Simulation summary

- HCOOH* → HCO* + OH* on Mo(321) precovered with 7.2 Cl atoms/nm², cell cross-section 1.11 nm^2: harmonic transition-state theory on optB88-vdW//rev-vdW-DF2 (remark: the same calculation in rev-vdW-DF2 missed its lab check on clean surfaces' barriers; the layer rearranges into a higher form than its reference, and a lower one may exist) log10(k_f/s⁻¹) at 200 °C 8.8, log10(k_f/s⁻¹) at 300 °C 9.5, log10(k_f/s⁻¹) at 400 °C 10.1
- reaction Hf(MeCp)(NH3)* → Hf(MeCp)* + NH3* on Hf/N-terminated HfN(100): harmonic transition-state theory on rev-vdW-DF2 (remark: this method missed its lab check on barriers) log10(k_f/s⁻¹) at 200 °C 5.5, log10(k_f/s⁻¹) at 300 °C 7.0, log10(k_f/s⁻¹) at 400 °C 8.0, common logarithm of the rate constant of the back reaction in s⁻¹ per site, at 300 °C and unit coverages 4.6